First-principles data

Q: What does r2SCAN give for the (010) facet of monoclinic Al2Si2O7 (space group P21/c, No. 14) (film thickness 9.3 Å)?
A: The ionization energy is 8.1 eV.

Q: What does PBEsol give for the (010) facet of monoclinic Sn3GeSe4 (space group P2/c, No. 13) (film thickness 16.6 Å)?
A: The ionization energy is 4.4 eV.

Task: estimate the WC result for the (001) facet of monoclinic RbBS3 (space group P21/c, No. 14) (film thickness 11.2 Å).
Answer: ionization energy 4.6 eV

Task: estimate the PBEsol result for the (110) surface of Fe2HfF8 (space group I-42m) (7.0 Å film).
Answer: ionization energy 5.6 eV

Task: estimate the LDA result for the (11-20) surface of SrIn2SnO6 (space group R-3) (11.1 Å film).
Answer: ionization energy 6.9 eV

Task: estimate the r2SCAN+D3(BJ) result for a two-dimensional crystal of monoclinic Hf2S3Se (space group P21/m, No. 11) (2-layer slab).
Answer: ionization energy 6.3 eV

Task: estimate the r2SCAN result for the (100) facet of orthorhombic Cu2O (space group Cmcm, No. 63) (film thickness 7.4 Å).
Answer: ionization energy 5.4 eV
Measurements on Cu2O (Pn-3m) find an ionisation energy of 5.15 eV (photoemission threshold).

Q: What does PBEsol give for the (100) facet of perovskite HfSrS3 (space group Pnma, No. 62) (film thickness 14.1 Å)?
A: The ionization energy is 6.1 eV.

Q: What does EV93 give for the (110) facet of monoclinic CuLa3O6 (space group P2/m, No. 10) (film thickness 6.3 Å)?
A: The ionization energy is 4.5 eV.

Task: estimate the TASK result for a two-dimensional crystal of tetragonal CaHI (space group P4/nmm, No. 129) (3-layer slab).
Answer: ionization energy 6.8 eV

Task: estimate the PBEsol result for the (11-20) facet of hexagonal PbTe (space group P63/mmc, No. 194) (film thickness 9.0 Å).
Answer: ionization energy 4.5 eV
When PbTe (Fm-3m) is measured, the ionisation energy is 5 eV (photoemission threshold).

Task: estimate the r2SCAN result for the (010) facet of monoclinic SnSr2O2S2 (space group C2/m, No. 12) (film thickness 5.7 Å).
Answer: ionization energy 4.0 eV

Task: estimate the r2SCAN result for the (110) facet of tetragonal GeSi2 (space group I41/amd, No. 141) (d_slab = 6.9 Å, hydrogen termination).
Answer: ionization energy 5.3 eV

Q: What does rVV10 give for a two-dimensional crystal of monoclinic Mo5Se8Te2 (space group Cm, No. 8) (2-layer slab)?
A: The ionization energy is 5.1 eV.

Q: What does LDA give for the (010) facet of monoclinic CdSbO2Cl (space group P21/m, No. 11) (film thickness 8.0 Å)?
A: The ionization energy is 6.1 eV.

Task: estimate the HSE06+D3 result for a sheet of NaH2I (space group P21/m) (2 layers).
Answer: ionization energy 6.6 eV

Task: estimate the PBEsol result for the (100) facet of orthorhombic Zn2MgS2Se (space group Imm2, No. 44) (film thickness 7.8 Å).
Answer: ionization energy 6.0 eV

Task: estimate the PBEsol result for the (110) facet of monoclinic Sr4O3F2 (space group C2/m, No. 12) (film thickness 10.2 Å).
Answer: ionization energy 3.7 eV

Task: estimate the LDA result for the (100) facet of monoclinic GaBaLiP2 (space group C2/m, No. 12) (film thickness 5.4 Å).
Answer: ionization energy 3.9 eV

Q: What does WC give for the (100) facet of monoclinic GaInTe3 (space group C2, No. 5) (film thickness 12.8 Å)?
A: The ionization energy is 4.5 eV.

Task: estimate the HSE12 result for the (11-20) facet of rhombohedral AgNa4I5 (space group R-3m, No. 166) (film thickness 8.9 Å).
Answer: ionization energy 6.3 eV

Q: What does r2SCAN give for the (100) surface of BeZnSn2As4 (space group I-4) (14.3 Å film)?
A: The ionization energy is 5.1 eV.

Task: estimate the PBEsol result for a two-dimensional crystal of SnPS3.
Answer: ionization energy 5.7 eV

Q: What does mBEEF give for a two-dimensional crystal of Pt3VS2Se6?
A: The ionization energy is 5.7 eV.

Q: What does rev-vdW-DF2 give for the (110) facet of tetragonal CuBaAs (space group I41md, No. 109) (film thickness 4.7 Å)?
A: The ionization energy is 3.0 eV.

Q: What does PBEsol give for a slab model of the (11-20) surface of CuKTe (ca. 11 Å thick, in the ordered crystal's own setting, outermost K sites occupied by Cs)?
A: The ionization energy is 3.4 eV.

Q: What does r2SCAN+rVV10 give for the (11-20) facet of rhombohedral Al4InN2P3 (space group R3m, No. 160) (film thickness 3.6 Å)?
A: The ionization energy is 5.8 eV.

Q: What does r2SCAN give for the neutral S vacancy in a sheet of AlSCl (calculated in a cell of 36 atoms) (remark: doubtful)?
A: The ionization energy is 7.9 eV.

Task: estimate the PBEsol result for the (010) facet of monoclinic Zn2Ag2TeO6 (space group C2/m, No. 12) (film thickness 4.6 Å).
Answer: ionization energy 5.3 eV

Q: What does PBEsol give for the (11-20) facet of rhombohedral LaBaNO (space group R3m, No. 160) (film thickness 5.7 Å)?
A: The ionization energy is 2.2 eV.

Q: What does vdW-DF2 give for the (110) facet of monoclinic Bi3CuO6 (space group P2/m, No. 10) (film thickness 12.6 Å)?
A: The ionization energy is 5.4 eV.

Q: What does vdW-DF3-opt1 give for a two-dimensional crystal of Ga3InSe3S?
A: The ionization energy is 6.1 eV.